Calculated properties

1. W3SeS5, sheet: PBEsol (remark: doubtful: the cell and its end members may not have kept one structure) E_mix (reference: WSe2 and WS2 sheets of the same type) 0.009 meV atom⁻¹